Calculated properties

* gaseous RuH(iPr-amd)(CO), name: carbonyl(N,N'-diisopropylacetamidinato)hydridoruthenium: ωB97M-V//ωB97X-D3(BJ) (remark: not checked against measurements) electron affinity (adiabatic) 1.44 eV